Calculated properties

Crystal & System & Theory & Remark & ΔE$_{diss}$(0 K) [eV] \\
\hline
gas-phase dissociation Zr(CH2Ph)Cl3 → Zr(CH2Ph)Cl2 + Cl & - & B2GP-PLYP-D3(BJ)//ωB97X-D3(BJ) & not checked against measurements & 4.84 \\
gas-phase dissociation Sb(vinyl)Cl2 → SbCl2 + C2H3 & - & B2GP-PLYP-D3(BJ)//ωB97X-D3(BJ) & not checked against measurements & 2.83 \\
SnH$_{2}$(CO) → SnH(CO) + H (gas phase) & - & r2SCAN-D4//ωB97X-D3(BJ) & not checked against measurements & 2.36 \\
the gas-phase dissociation GaBr3(NCMe) → GaBr2(NCMe) + Br & NCMe: acetonitrile & B2GP-PLYP-D3(BJ)//ωB97X-D3(BJ) & not checked against measurements & 3.81 \\
GeOI$_{2}$ → GeI$_{2}$ + O (gas phase) & - & r2SCAN-D4//ωB97X-D3(BJ) & not checked against measurements & 3.68 \\
the gas-phase dissociation Ir(NO) → Ir + NO & - & ωB97M-V//ωB97X-D3(BJ) & not checked against measurements; unsure, as CCSD(T) disagrees; includes a large, rough spin-orbit shift & 2.18 \\
WS$_{2}$ → WS + S (gas phase) & - & ωB97M-V//ωB97X-D3(BJ) & not checked against measurements; a ground state's spin is unsure & 5.00 \\
gas-phase dissociation HfCl3(acac) → HfCl2(acac) + Cl & acac: acetylacetonato & ωB97M-V//ωB97X-D3(BJ) & not checked against measurements & 4.41 \\
gas-phase dissociation HfCp2Br2 → HfCp2Br + Br & - & B2GP-PLYP-D3(BJ)//ωB97X-D3(BJ) & not checked against measurements & 4.10 \\
LuOF → LuF + O (gas phase) & - & B2GP-PLYP-D3(BJ)//ωB97X-D3(BJ) & not checked against measurements & 5.07 \\
vapor-phase GeCl$_{2}$(NH$_{2}$) splitting into neutral GeCl$_{2}$ and NH$_{2}$ fragments & - & CCSD(T)//ωB97X-D3(BJ) & not checked against measurements & 1.62 \\
the gas-phase dissociation SiF3(OEt) → SiF3 + OEt & - & B2GP-PLYP-D3(BJ)//ωB97X-D3(BJ) & not checked against measurements; a structure keeps a stray imaginary mode & 5.38 \\
CHClBrI → CHClBr + I (gas phase) & - & B2GP-PLYP-D3(BJ)//ωB97X-D3(BJ) & not checked against measurements & 1.88 \\
gas-phase dissociation SeHMe → SeMe + H & - & PBE0-D3(BJ)//ωB97X-D3(BJ) & not checked against measurements & 3.09 \\
the gas-phase dissociation SeHPh → SePh + H & - & r2SCAN-D4//ωB97X-D3(BJ) & not checked against measurements & 2.99 \\
gas-phase dissociation Sr(allyl)2 → Sr(allyl) + allyl & - & ωB97M-V//ωB97X-D3(BJ) & not checked against measurements & 2.50 \\
gas-phase dissociation SiH2(OSiMe3) → SiH2 + OSiMe3 & - & B2GP-PLYP-D3(BJ)//ωB97X-D3(BJ) & not checked against measurements & 4.65 \\
InH$_{2}$F → InH$_{2}$ + F (gas phase) & - & B2GP-PLYP-D3(BJ)//ωB97X-D3(BJ) & not checked against measurements & 5.07 \\
gas-phase dissociation SnF4(NCMe) → SnF4 + MeCN & NCMe: acetonitrile & B2GP-PLYP-D3(BJ)//ωB97X-D3(BJ) & not checked against measurements & 0.79 \\
gas-phase dissociation MoO2Cl2(py) → MoO2Cl2 + pyridine & py: pyridine & B2GP-PLYP-D3(BJ)//ωB97X-D3(BJ) & not checked against measurements & 0.88 \\
the gas-phase dissociation MoF4(OH) → MoF3(OH) + F & - & ωB97M-V//ωB97X-D3(BJ) & not checked against measurements & 4.24 \\
gas-phase dissociation MnMe(CO)3 → Mn(CO)3 + CH3 & - & ωB97M-V//ωB97X-D3(BJ) & not checked against measurements; the double hybrid and the other functionals disagree; a ground state's spin is unsure & 2.13 \\
the gas-phase dissociation HfCl(NH2)2 → Hf(NH2)2 + Cl & - & B2GP-PLYP-D3(BJ)//ωB97X-D3(BJ) & not checked against measurements; the spin-orbit correction may lower a closed shell slightly too much & 5.21 \\
gas-phase dissociation AlMe2(vinyl) → AlMe2 + C2H3 & - & PBE0-D3(BJ)//ωB97X-D3(BJ) & not checked against measurements & 3.74 \\
ZnH(NiPr$_{2}$) → Zn(NiPr$_{2}$) + H (gas phase) & - & ωB97M-V//ωB97X-D3(BJ) & not checked against measurements & 3.55 \\
gas-phase dissociation InMe2Ph → InMe2 + Ph & - & ωB97M-V//ωB97X-D3(BJ) & not checked against measurements & 3.22 \\
the gas-phase dissociation ZnMe(NCO) → Zn(NCO) + CH3 & - & PBE0-D3(BJ)//ωB97X-D3(BJ) & not checked against measurements & 3.23 \\
gas-phase dissociation InEtCl2 → InEtCl + Cl & - & CCSD(T)//ωB97X-D3(BJ) & not checked against measurements & 3.89 \\
the gas-phase dissociation SeH(iPr) → Se(iPr) + H & - & CCSD(T)//ωB97X-D3(BJ) & not checked against measurements & 3.22 \\
gas-phase dissociation SnMe3(SMe) → SnMe2(SMe) + CH3 & - & r2SCAN-D4//ωB97X-D3(BJ) & not checked against measurements & 2.57 \\
AlH$_{2}$(NH$_{2}$) → AlH(NH$_{2}$) + H (gas phase) & - & ωB97M-V//ωB97X-D3(BJ) & not checked against measurements & 3.72 \\
the gas-phase dissociation AlHEt2 → AlHEt + C2H5 & - & PBE0-D3(BJ)//ωB97X-D3(BJ) & not checked against measurements & 3.07 \\